First-principles data

r²SCAN run on ScAl2N3 [Cmc21] finished: lowest optical phonon at the zone centre (negative if imaginary) = 115.7 cm⁻¹, mean lattice thermal conductivity at 300 K = 64.05 W/(m K), mean lattice thermal conductivity at 300 K with a single isotope of each element = 64.08 W/(m K)
PBEsol run on In3Ga3As4Sb2 [P3m1] finished: lowest optical phonon at the zone centre (negative if imaginary) = 25.43 cm⁻¹, mean lattice thermal conductivity at 300 K = 7.594 W/(m K), lattice thermal conductivity across the c axis at 300 K = 8.835 W/(m K), mean lattice thermal conductivity at 300 K with a single isotope of each element = 7.640 W/(m K)
PBEsol run on In4GaAs4Sb [I-4m2], +1.5% biaxial strain in the (001) plane finished: lowest optical phonon at the zone centre (negative if imaginary) = 35.11 cm⁻¹
r²SCAN run on A15 tungsten, biaxially strained by +2.4% in the (110) plane, cell otherwise fixed finished: lowest optical phonon at the zone centre (negative if imaginary) = 89.04 cm⁻¹